Computed values

Compound	Space group	Case	Theory	Remark	Result
ZrO2 on Al2O3 (both amorphous)	-	Zr atom (bonded to 6 O at 2.02 to 2.27 Å; 4.2 Å from the defect's centre; 4.9 Å into the amorphous ZrO2 from the interface) at interstitial H (charge +1; 2.4 Å into the amorphous ZrO2 from the interface) in a stack	HSE06 ΔSCF	atoms' shifts narrowly missed their lab check; one small model of the interface	ΔBE(Zr 3d) vs. the interior mean of defect-free amorphous ZrO2 0.13 eV
cubic Sc2O3	Ia-3	Zr substituting for Sc (Zr_Sc), charge -1, on the Sc site with 6 O at 2.08 to 2.16 Å, atom: Zr with 6 O at 2.07 to 2.35 Å, part of the defect	r²SCAN ΔSCF	such values missed their lab check, which had only other elements	Zr 3d core-level binding energy shift relative to substitutional Zr on the Sc site in charge state +1 -1.92 eV; Zr 3d BE shift due to initial-state effects, relative to the Zr-on-Sc defect at q = +1 -1.17 eV; final-state screening term in ΔE_B(Zr 3d) relative to Zr_Sc(q = +1) -0.75 eV
wurtzite AlN	P63mc	Zr on Al's site next to Zr on Al's site, charge -2, atom: Zr with 5 N at 2.14 to 2.73 Å and 1 Zr at 2.74 Å, part of the defect	r²SCAN ΔSCF	such values missed their lab check, which had only other elements; less sure, as charge may have moved towards the hole	Zr 3d core-level binding energy shift relative to substitutional Zr on the Al site in charge state +1 -4.64 eV; final-state screening term in ΔE_B(Zr 3d) relative to Zr_Al(q = +1) -0.86 eV
layer of (100)-oriented o-Hf0.5Zr0.5O2 with an amorphous SiO2 underlayer	-	Zr atom (bonded to 6 O at 2.04 to 2.43 Å and 1 Zr at 3.28 Å; 2.0 Å from the defect's centre; 4.2 Å into the orthorhombic Hf0.5Zr0.5O2 from the interface) at an O vacancy (charge -2; 5.9 Å into the orthorhombic Hf0.5Zr0.5O2 from the interface) in a stack	r²SCAN ΔSCF on HSE06 geometries	atoms' shifts narrowly missed their lab check; one small model of the interface; the alloy is an ordered stand-in	change in the same atom's Zr 3d binding energy on introducing the defect -2.33 eV
beta-Ga2O3	C2/m	Zn on Ga's site next to Zr on Ga's site, charge 0, on the Ga site with 6 O at 1.94 to 2.07 Å, atom: Zr with 6 O at 1.97 to 2.23 Å, part of the defect	PBEsol ΔSCF on r²SCAN geometries	such values missed their lab check, which had only other elements	Zr 3d core-level binding energy shift relative to substitutional Zr on the Ga site in charge state +1 -0.55 eV
TiN(111)/orthorhombic Hf0.5Zr0.5O2/TiN(111) stack with 5.6 additional O atoms per nm²	-	Zr atom (bonded to 6 O at 2.05 to 2.26 Å and 1 F at 2.25 Å; bonded to the added F; 3.0 Å into the orthorhombic Hf0.5Zr0.5O2 from the electrode's outer plane that the polarization points away from) at interstitial F (2.1 Å into the orthorhombic Hf0.5Zr0.5O2 from the electrode's outer plane that the polarization points away from) in a stack	PBEsol ΔSCF on r²SCAN geometries	atoms' shifts narrowly missed their lab check; one small model of the interface; the oxide has a head-to-head domain wall; without the defect, a final state screened by an electron from the metal, up to 1 eV under the poorly screened one; a final state screened by an electron from the metal, up to 1 eV under the poorly screened one	change in the same atom's Zr 3d binding energy on introducing the defect -0.08 eV; contribution of initial-state effects to the zirconium 3d XPS shift compared with the same atom without the defect -0.27 eV; final-state component of the Zr 3d CLS vs. the same atom in the defect-free cell 0.19 eV